[r2SCAN with HSE06 band edges] Rb2NaHoF6 in I4/m, no. 87, H_i, in the growth that favours it most: formation energy with Fermi level in mid gap = 0.96 eV
[r2SCAN with HSE06 band edges] Ag2MgSiSe3S in Cm, no. 8, V_Ag, in the growth that favours it most: formation energy with Fermi level in mid gap = -0.08 eV